| Compound | Symmetry | Case | Theory | Remark | Result |
|---|---|---|---|---|---|
| AlMg₂ | No. 15 | - | OFR2 | - | density of states N(E) averaged over approximately EF ± 0.2 eV 0.439 states/eV per atom |
| MoWNbTa | No. 216 | +0.75% uniaxial strain along [001] | DFT-PBEsol | - | density of states N(E) averaged over approximately EF ± 0.2 eV 0.615 states/eV per atom; ⟨vF⟩ 7.685 10⁵ m/s; E_strain 0.672 meV/atom; uniaxial stress (+ tensile, − compressive) 1.983 GPa |
| Ca2Ir4ZnPb3 | P-4m2 | - | r2SCAN+rVV10 | - | density of states N(E) averaged over approximately EF ± 0.2 eV 0.482 states/eV per atom |
| Al₄IrNiLu₂ | No. 38 | +3% biaxial strain in the (010) plane | LAK | - | density of states N(E) averaged over approximately EF ± 0.2 eV 0.445 states/eV per atom |
| Al₄NiPtAgCo | No. 47 | - | DFT-r2SCAN | - | density of states N(E) averaged over approximately EF ± 0.2 eV 0.314 states/eV per atom; spin polarization near the Fermi level -16.75 %; largest atomic spin magnetic moment 1.104 μB |
| IrFeCaGe₂ | No. 119 | +0.75% biaxial strain in the (100) plane | DFT-PBEsol | - | density of states N(E) averaged over approximately EF ± 0.2 eV 0.725 states/eV per atom; spin polarization near the Fermi level -54.09 %; largest atomic spin magnetic moment 0.941 μB; E_strain 1.236 meV/atom; mean biaxial stress (tension positive) 1.512 GPa |
| Eu3Mg4Y | P4/mmm | - | DFT-r2SCAN | - | density of states N(E) averaged over approximately EF ± 0.2 eV 1.167 states/eV per atom; spin polarization near the Fermi level 40.78 %; isotropic shear modulus μ (Hill approximation) 15.83 GPa; modulus of elasticity (Hill average) 39.63 GPa; single-crystal elastic constant C11 34.21 GPa; single-crystal elastic constant C12 23.79 GPa |
| GeSeTe | - | nanosheet, -0.5% biaxial strain in its plane | PBEsol+SOC | - | density of states N(E) averaged over approximately EF ± 0.2 eV 0.652 states/eV per atom |
| Al₅W | No. 155 | - | DFT-HSE06 | - | density of states N(E) averaged over approximately EF ± 0.2 eV 0.256 states/eV per atom |
| Hf₂MgN | No. 160 | - | MGGAC | - | density of states N(E) averaged over approximately EF ± 0.2 eV 0.462 states/eV per atom; ⟨vF⟩ 3.930 10⁵ m/s |
| Sn3ZnTe4 | R-3m | - | mBEEF | - | density of states N(E) averaged over approximately EF ± 0.2 eV 0.142 states/eV per atom |
| Hf₅Te₄ | No. 87 | - | SCAN | - | density of states N(E) averaged over approximately EF ± 0.2 eV 0.531 states/eV per atom |
| D019 SnNi₃ | - | +2% uniaxial strain along [0001] | DFT-HSE06 | - | density of states N(E) averaged over approximately EF ± 0.2 eV 0.313 states/eV per atom |
| VZrHf₂N₄ | No. 47 | at 3 GPa | DFT (LDA) | - | density of states N(E) averaged over approximately EF ± 0.2 eV 0.511 states/eV per atom; largest atomic spin magnetic moment 0.000 μB |
| CdO | Fm-3m | -1.6% biaxial strain in the (001) plane | optB88-vdW | - | density of states N(E) averaged over approximately EF ± 0.2 eV 0.149 states/eV per atom |
| ErZrCo2 | Fm-3m | -1.5% biaxial strain in the (110) plane | DFT-PBEsol | doubtful | density of states N(E) averaged over approximately EF ± 0.2 eV 1.939 states/eV per atom; ⟨vF⟩ 1.342 10⁵ m/s; spin polarization near the Fermi level -65.43 %; E_strain 4.456 meV/atom |